First-principles data

Ba3Lu2YInO9 (R3), temperature: 300 by Boltzmann equation in the hybrid HSE06 => direction-averaged lattice thermal conductivity κ_lat at 300 K from the HSE06 phonon BTE 1.77 W/m·K, κ_L along the lowest-κ direction at 300 K (HSE06, BTE) 1.71 W/m·K, anisotropy factor κ_lat(max)/κ_lat(min) at T = 300 K from the BTE with the HSE06 hybrid functional 1.11, mode-averaged phonon linewidth normalized by frequency at 300 K with the HSE06 hybrid functional 4.4 %, fraction of the lattice thermal conductivity due to wave-like tunneling at 300 K with the HSE06 hybrid functional 25 %
Be3CoSe4 (P-43m), temperature: 300 by Boltzmann equation in the hybrid HSE06 (remark: without scattering by spins) => direction-averaged lattice thermal conductivity κ_lat at 300 K from the HSE06 phonon BTE 39.36 W/m·K, κ_L along the lowest-κ direction at 300 K (HSE06, BTE) 39.36 W/m·K, anisotropy factor κ_lat(max)/κ_lat(min) at T = 300 K from the BTE with the HSE06 hybrid functional 1.00
Mg2W3O8 (P63mc, no. 186), temperature: 300 by Boltzmann equation in the hybrid HSE06 => direction-averaged lattice thermal conductivity κ_lat at 300 K from the HSE06 phonon BTE 19.41 W/m·K, κ_L along the lowest-κ direction at 300 K (HSE06, BTE) 10.40 W/m·K, anisotropy factor κ_lat(max)/κ_lat(min) at T = 300 K from the BTE with the HSE06 hybrid functional 2.30, HSE06 mean relative line width of the phonon modes at 300 K from the Peierls-Boltzmann equation 0.70 %, off-diagonal share of the lattice thermal conductivity at 300 K in an HSE06 BTE calculation 1.00 %
InSiAs (Imm2, no. 44), temperature: 300 by Boltzmann equation in the hybrid HSE06 => direction-averaged lattice thermal conductivity κ_lat at 300 K from the HSE06 phonon BTE 18.93 W/m·K, κ_L along the lowest-κ direction at 300 K (HSE06, BTE) 15.20 W/m·K, anisotropy factor κ_lat(max)/κ_lat(min) at T = 300 K from the BTE with the HSE06 hybrid functional 1.56, HSE06 mean relative line width of the phonon modes at 300 K from the Peierls-Boltzmann equation 0.53 %, off-diagonal share of the lattice thermal conductivity at 300 K in an HSE06 BTE calculation 0.22 %
Be4SeO7 (F-43m, no. 216), temperature: 300 by Boltzmann equation in the hybrid HSE06 => direction-averaged lattice thermal conductivity κ_lat at 300 K from the HSE06 phonon BTE 61.73 W/m·K, κ_L along the lowest-κ direction at 300 K (HSE06, BTE) 61.73 W/m·K, anisotropy factor κ_lat(max)/κ_lat(min) at T = 300 K from the BTE with the HSE06 hybrid functional 1.00, HSE06 mean relative line width of the phonon modes at 300 K from the Peierls-Boltzmann equation 0.45 %, off-diagonal share of the lattice thermal conductivity at 300 K in an HSE06 BTE calculation 1.52 %
NiPtO3 (R-3, no. 148), temperature: 300 by Boltzmann equation in the hybrid HSE06 (remark: without scattering by spins) => direction-averaged lattice thermal conductivity κ_lat at 300 K from the HSE06 phonon BTE 24.43 W/m·K, κ_L along the lowest-κ direction at 300 K (HSE06, BTE) 16.29 W/m·K, anisotropy factor κ_lat(max)/κ_lat(min) at T = 300 K from the BTE with the HSE06 hybrid functional 1.75
K2HgGeTe4 (I-42m, no. 121), temperature: 300 by Boltzmann equation in the hybrid HSE06 => direction-averaged lattice thermal conductivity κ_lat at 300 K from the HSE06 phonon BTE 0.58 W/m·K, κ_L along the lowest-κ direction at 300 K (HSE06, BTE) 0.35 W/m·K, anisotropy factor κ_lat(max)/κ_lat(min) at T = 300 K from the BTE with the HSE06 hybrid functional 3.00, HSE06 mean relative line width of the phonon modes at 300 K from the Peierls-Boltzmann equation 6.75 %, off-diagonal share of the lattice thermal conductivity at 300 K in an HSE06 BTE calculation 17.43 %
ordered Mg0.75Cd0.25Se (P-43m, no. 215), temperature: 300 by Boltzmann equation in the hybrid HSE06 => direction-averaged lattice thermal conductivity κ_lat at 300 K from the HSE06 phonon BTE 9.60 W/m·K, κ_L along the lowest-κ direction at 300 K (HSE06, BTE) 9.60 W/m·K, anisotropy factor κ_lat(max)/κ_lat(min) at T = 300 K from the BTE with the HSE06 hybrid functional 1.00, HSE06 mean relative line width of the phonon modes at 300 K from the Peierls-Boltzmann equation 0.82 %
ordered Sn0.1Ge0.5Si0.4 (I-4, no. 82), temperature: 300 by Boltzmann equation in the hybrid HSE06 => direction-averaged lattice thermal conductivity κ_lat at 300 K from the HSE06 phonon BTE 39.69 W/m·K, κ_L along the lowest-κ direction at 300 K (HSE06, BTE) 39.06 W/m·K, anisotropy factor κ_lat(max)/κ_lat(min) at T = 300 K from the BTE with the HSE06 hybrid functional 1.02, HSE06 mean relative line width of the phonon modes at 300 K from the Peierls-Boltzmann equation 0.24 %, off-diagonal share of the lattice thermal conductivity at 300 K in an HSE06 BTE calculation 0.26 %
ZnGaSnAs3 (C2221), temperature: 300 by Boltzmann equation in the hybrid HSE06 => direction-averaged lattice thermal conductivity κ_lat at 300 K from the HSE06 phonon BTE 18.59 W/m·K, κ_L along the lowest-κ direction at 300 K (HSE06, BTE) 16.80 W/m·K, anisotropy factor κ_lat(max)/κ_lat(min) at T = 300 K from the BTE with the HSE06 hybrid functional 1.20, HSE06 mean relative line width of the phonon modes at 300 K from the Peierls-Boltzmann equation 0.80 %, off-diagonal share of the lattice thermal conductivity at 300 K in an HSE06 BTE calculation 1.00 %
AgPtAuO4 (P2/m, no. 10), temperature: 300 by Boltzmann equation in the hybrid HSE06 => direction-averaged lattice thermal conductivity κ_lat at 300 K from the HSE06 phonon BTE 53.26 W/m·K, lowest principal lattice thermal conductivity κ_lat at T = 300 K with the HSE06 hybrid functional 19.41 W/m·K, lattice thermal conductivity anisotropy κ_max/κ_min at 300 K (HSE06) 5.4, mode-averaged phonon linewidth normalized by frequency at 300 K with the HSE06 hybrid functional 0.5 %, off-diagonal share of the lattice thermal conductivity at 300 K in an HSE06 BTE calculation 0.00 %
BaIn4Se7 (Pmn21), temperature: 300 by Boltzmann equation in the hybrid HSE06 => direction-averaged lattice thermal conductivity κ_lat at 300 K from the HSE06 phonon BTE 0.56 W/m·K, κ_L along the lowest-κ direction at 300 K (HSE06, BTE) 0.39 W/m·K, anisotropy factor κ_lat(max)/κ_lat(min) at T = 300 K from the BTE with the HSE06 hybrid functional 1.95, HSE06 mean relative line width of the phonon modes at 300 K from the Peierls-Boltzmann equation 2.82 %, off-diagonal share of the lattice thermal conductivity at 300 K in an HSE06 BTE calculation 20.19 %
CsBi3Ge2As6O24 (P-3, no. 147), temperature: 300 by Boltzmann equation in the hybrid HSE06 => direction-averaged lattice thermal conductivity κ_lat at 300 K from the HSE06 phonon BTE 4.55 W/m·K, lowest principal lattice thermal conductivity κ_lat at T = 300 K with the HSE06 hybrid functional 1.28 W/m·K, lattice thermal conductivity anisotropy κ_max/κ_min at 300 K (HSE06) 4.8, mode-averaged phonon linewidth normalized by frequency at 300 K with the HSE06 hybrid functional 1.3 %, off-diagonal share of the lattice thermal conductivity at 300 K in an HSE06 BTE calculation 10.19 %
SrPbLa2Ga2O8 (P21, no. 4), temperature: 300 by Boltzmann equation in the hybrid HSE06 => direction-averaged lattice thermal conductivity κ_lat at 300 K from the HSE06 phonon BTE 1.13 W/m·K, κ_L along the lowest-κ direction at 300 K (HSE06, BTE) 1.10 W/m·K, anisotropy factor κ_lat(max)/κ_lat(min) at T = 300 K from the BTE with the HSE06 hybrid functional 1.06, mode-averaged phonon linewidth normalized by frequency at 300 K with the HSE06 hybrid functional 5.4 %, off-diagonal share of the lattice thermal conductivity at 300 K in an HSE06 BTE calculation 43.15 %
Hf3V4O16 (P-1, no. 2), temperature: 300 by Boltzmann equation in the hybrid HSE06 => direction-averaged lattice thermal conductivity κ_lat at 300 K from the HSE06 phonon BTE 2.03 W/m·K, κ_L along the lowest-κ direction at 300 K (HSE06, BTE) 1.80 W/m·K, anisotropy factor κ_lat(max)/κ_lat(min) at T = 300 K from the BTE with the HSE06 hybrid functional 1.24, HSE06 mean relative line width of the phonon modes at 300 K from the Peierls-Boltzmann equation 2.97 %, off-diagonal share of the lattice thermal conductivity at 300 K in an HSE06 BTE calculation 34.53 %
AlSiS3 (R-3), temperature: 300 by Boltzmann equation in the hybrid HSE06+D3 => direction-averaged lattice thermal conductivity κ_lat at 300 K from the HSE06 phonon BTE 16.81 W/m·K, κ_L along the lowest-κ direction at 300 K (HSE06, BTE) 4.08 W/m·K, anisotropy factor κ_lat(max)/κ_lat(min) at T = 300 K from the BTE with the HSE06 hybrid functional 5.67, HSE06 mean relative line width of the phonon modes at 300 K from the Peierls-Boltzmann equation 0.92 %, off-diagonal share of the lattice thermal conductivity at 300 K in an HSE06 BTE calculation 1.40 %